amorphous In-Ga-Zn oxide (In:Ga:Zn = 3:1:2), O atom (neighbours Ga at 1.91 Å (which has 4 O), In at 2.14 Å (5 O), In at 2.14 Å (5 O); 2.58 Å from the defect) at an O vacancy (charge +2; the missing O was bonded to 3 In; nearest metals In at 2.1 Å, In at 2.2 Å, In at 2.6 Å, In at 2.7 Å and Zn at 3.6 Å) by r²SCAN with half a core hole (remark: such values missed their lab check; a learned potential made the glass) -> shift of the onset of the O K-edge absorption (relative to the same atom without the defect) -0.26 eV, shift of the centroid of the O K-edge absorption (relative to the same atom without the defect) -0.26 eV
BaIr$_{2}$P$_{2}$ (space group I4/mmm), r2SCAN-relaxed structure by hybrid DFT (HSE06) -> product ρλ of resistivity and mean free path (constant mean free path, along a) 15.1 ×10⁻¹⁶ Ω m², product ρλ of resistivity and mean free path (constant mean free path, along c) 15.7 ×10⁻¹⁶ Ω m², product ρλ of resistivity and mean free path (constant mean free path, from the conductivity's mean over directions) 15.3 ×10⁻¹⁶ Ω m²
La(Hf) substitutional point defect at the 180° domain wall with (010) wall plane in FE orthorhombic Pca2_1 HfO$_{2}$, with the tetragonal pattern kept and the polar layers in register, at -1% biaxial strain across the polar axis, charge -1, defect at (0, 0, 0) of the non-polar parent's cell, one defect per 53 Å² of wall by LDA on r²SCAN+rVV10 geometries (remark: not checked against measurements; uncorrected for its images' field, which can attract the wall) -> size of its energy difference between the two domains 0.001 eV
In-Ga-Zn oxide (amorphous, 1:3:2 metal atomic ratio), O atom (bonded to 1 Ga and 3 Zn; to 1 Ga and 2 Zn without the defect; 3.37 Å from the defect) at an O vacancy holding one H (charge -1; as H on metal; the missing O was bonded to 1 Ga and 3 Zn; nearest metals Ga at 1.6 Å, Zn at 1.6 Å, Ga at 2.0 Å, Ga at 3.2 Å and Ga at 3.3 Å) by LAK on r²SCAN geometries (remark: such values missed their lab check; a learned potential made the glass; it may ionize in a larger cell; metals trap two of the electrons, and in HSE06 such forms are almost never as stable as charge +1) -> quadrupole coupling C_Q of ¹⁷O -3.88 MHz
In-Ga-Zn oxide (amorphous, 2:1:2 metal atomic ratio), O atom (bonded to 2 In and 1 Zn; 3.64 Å from the defect) at interstitial H (charge +1; as a hydroxyl; nearest metals In at 2.5 Å, In at 2.7 Å, In at 2.8 Å, Zn at 2.8 Å and In at 2.9 Å) by HSE06 on r²SCAN geometries (remark: such values missed their lab check; a learned potential made the glass; includes a lasting rearrangement of the glass) -> quadrupole coupling C_Q of ¹⁷O 6.07 MHz
α-cristobalite SiO$_{2}$(101) surface with 4.9 single silanol groups per nm², C atom (in a molecule with no bond to the surface; bonded to 3 H and C; one of 2 alike) of intact adsorbed iPrOH, adsorption density 0.61 nm⁻² by HSE06 ΔSCF on r²SCAN+rVV10 geometries (remark: its lab check passed, but had no case like this) -> core-level C 1s binding energy (from the vacuum level of the adsorbate-free surface, calibrated to one measured line) 290.73 eV
CoGa$_{5}$Y (space group P4/mmm), r2SCAN-relaxed structure by r²SCAN + SOC + Boltzmann transport with a constant relaxation time (remark: the same calculation in r2SCAN missed its lab check on Hall coefficients for a constant mean free path; the mean Hall coefficient's sign depends on the scattering that is assumed) -> ordinary weak-field Hall coefficient at 295 K (negative if electron-like) (field along a) 0.591 ×10⁻¹⁰ m³/C, ordinary weak-field Hall coefficient at 295 K (negative if electron-like) (field along c) -2.46 ×10⁻¹⁰ m³/C, ordinary weak-field Hall coefficient at 295 K (negative if electron-like) (averaged over directions) -0.426 ×10⁻¹⁰ m³/C
gaseous CF3COMe, name: 1,1,1-trifluoroacetone by PBE0-D3(BJ)//ωB97X-D3(BJ) (remark: not checked against measurements) -> anion vertical detachment energy 1.07 eV
an isolated pair of neutral O and F atoms, lowest electronic state found, relative to the separate atoms by scalar-relativistic CCSD(T) (remark: not checked against measurements; the basis may hold a barely bound electron too tightly) -> interaction energy (0.7 Å apart) 48.49 eV
corundum (aluminum oxide), C$_{\mathrm{Al}}$-O$_{\mathrm{i}}$, q = +2, S = 1/2, approximately C1 symmetry by r²SCAN on HSE06 geometries -> net spin on all the Al atoms -0.01 electrons, net spin on all the C atoms 0.00 electrons, net spin on all the O atoms 1.01 electrons
gaseous SiCpCl3 by PBE0-D3(BJ) -> dipole moment 1.75 D, HOMO energy -6.88 eV, theoretical HOMO-LUMO gap 5.72 eV, zero-point energy 235.1 kJ/mol, standard entropy at 298 K 411 J/(mol K), harmonic wavenumber of the strongest infrared band 600 cm-1
otherwise bare Si(001)-2×1 with one Sn atom in the nearest like top site that isn't bonded to the site, reaction Cl* + H* → HCl(g) (recombinative desorption) at the two atoms of one dimer (Si-Cl and Si-H), 2.36 nm² surface cell by HSE06-D3(BJ)//r²SCAN+rVV10 (remark: r2SCAN+rVV10 missed its lab check on barriers; no saddle was found) -> activation barrier 2.81 eV
5-layer stack of MoS2 in AbA BcB CbC AcA CaC stacking, stacking sequence read from the bottom up, capital letters denote anions by rev-vdW-DF2 with spin-orbit coupling (remark: not checked against measurements) -> valence band maximum relative to the vacuum above (at Γ) -5.490 eV, share of the valence band maximum on layer 1 from the bottom 7 %, share of the valence band maximum on layer 2 from the bottom 32 %, share of the valence band maximum on layer 3 from the bottom 40 %, share of the valence band maximum on layer 4 from the bottom 19 %, share of the valence band maximum on layer 5 from the bottom 3 %
clean (100) surface of MgO, Si atom (bonded to 4 Cl, and to O of the surface) of intact adsorbed SiCl4, adsorption density 0.71 nm⁻² by HSE06 ΔSCF on r²SCAN+rVV10 geometries (remark: its lab check passed, but had no case like this; a bond of the surface opens) -> core-level Si 2p3/2 binding energy (from the vacuum level of the adsorbate-free surface, calibrated to one measured line) 108.05 eV
Al(acac)(CH3) adsorbed on Cu(111), acac: acetylacetonate by r²SCAN+rVV10//rev-vdW-DF2 (remark: the same calculation in rev-vdW-DF2 missed its lab check) -> formation energy (against Al(s), CH4(g), H2O(g) and H2(g)) 3.38 eV
initially bare InP(110), after adsorbing 4.1 HBr per nm², removal of one surface atom as InBr3(g), 1.47 nm² cell by RPBE//r²SCAN+rVV10 (remark: not checked against measurements; an upper bound) -> removal energy (at the easiest site found, with any ligands taken from the surface) 2.33 eV